* (100) twin boundary in monoclinic HfO2 with Y substituted on a Hf site, substituting for Hf 3.9 Å from the boundary plane, charge -1, one solute atom per 1.10 nm²: DFT-r2SCAN (remark: not checked against measurements; no finite-size charge correction) segregation energy from a substitutional site in bulk HfO2 (negative if bound) 0.00 eV